{"formula": "alpha-quartz GeO2", "sg": "P3121", "case": "P on Ge's site next to Y on Ge's site, charge +1, spin 1/2, about C1 symmetry, nucleus: Ge with 4 O at 1.74 Å, 4.42 Å from the atom with the most spin", "xc": "PBEsol on HSE06 geometries", "remark": "a lower, rearranged state exists", "⁷³Ge quadrupolar coupling constant [MHz]": 6.92, "∫(ρ↑ − ρ↓) dV over the atom's Voronoi cell [electrons]": 0.000}
{"formula": "wurtzite AlN", "case": "Ga-Ge pair (GaAl–GeAl), charge 0, spin 1/2, about Cs symmetry, nucleus: Ge with 4 N at 1.96 to 1.99 Å, part of the defect and with the most spin", "xc": "hybrid DFT (HSE06)", "remark": "this charge is never the stable one", "⁷³Ge quadrupolar coupling constant [MHz]": 17.5, "η_EFG": 0.55, "∫(ρ↑ − ρ↓) dV over the atom's Voronoi cell [electrons]": 0.276, "spin-up minus spin-down s occupation in the atom's PAW sphere [electrons]": 0.144, "p-orbital spin population in the atom's PAW sphere [electrons]": 0.039, "atomic d spin population ρ_d (PAW sphere) [electrons]": 0.013}
{"formula": "wurtzite GaN", "case": "Ge-vacancy pair (GeGa–VN), charge +1, spin 1/2, about C3v symmetry, nucleus: Ge with 3 N at 1.92 Å, part of the defect and with the most spin", "xc": "r2SCAN on HSE06 geometries", "⁷³Ge quadrupolar coupling constant [MHz]": 21.9, "∫(ρ↑ − ρ↓) dV over the atom's Voronoi cell [electrons]": 0.298}
{"formula": "C", "sg": "Fd-3m, no. 227", "case": "Ge-Mg pair (GeC–MgC), charge +1, spin 1/2, about Cs symmetry, nucleus: Ge with 4 C at 1.85 to 2.35 Å and 1 Mg at 2.25 Å, part of the defect, 2.45 Å from the atom with the most spin", "xc": "PBEsol on HSE06 geometries", "⁷³Ge quadrupolar coupling constant [MHz]": -57.5, "∫(ρ↑ − ρ↓) dV over the atom's Voronoi cell [electrons]": 0.007}